When Zn(C2H5)2 adsorbed on Mo(110) precovered with 3.6 C2H5 per nm² (1.12 nm² cell) is calculated with rev-vdW-DF2 (remark: the layer rearranges into a higher form than its reference, and a lower one may exist; an adsorbed state may be short-lived), the nearest surface Mo distance from adsorbate Zn is 2.69 Å, the nearest surface Mo distance from adsorbate C is 2.29 Å, the nearest surface Mo distance from adsorbate H is 2.01 Å, the longest Zn-C bond length in the adsorbate is 2.25 Å, the longest C-C bond length in the adsorbate is 1.53 Å and the C–H bond distance in the adsorbate is 1.16 Å.